formula & system & method & remark & ⁷¹Ga quadrupole coupling constant (C_Q) [MHz] & quadrupolar asymmetry parameter η$_Q$ \\
\hline
InGaZnO$_4$ (amorphous, low density, 5.24 g/cm³) & Ga atom (neighbours O at 1.86, 1.89 and 1.91 Å; H at 1.63 Å; nearest metal Zn at 2.69 Å; 1.63 Å from the defect) at an O vacancy holding one H (charge -1; as H on metal; the missing O was bonded to 1 In, 1 Ga and 1 Zn; nearest metals In at 1.5 Å, Ga at 1.7 Å, Zn at 1.9 Å, Zn at 3.4 Å and Zn at 3.4 Å) & r²SCAN & such values missed their lab check; a learned potential made the glass; metals trap two of the electrons, and in HSE06 such forms are almost never as stable as charge +1 & 31.0 & 0.32 \\
amorphous Ga$_2$O$_3$ & Ga atom (bonded to 5 O at 1.86 to 1.98 Å), defect-free, melt-quenched sample 3 & r²SCAN & such values missed their lab check; a learned potential made the glass & 9.9 & 0.84 \\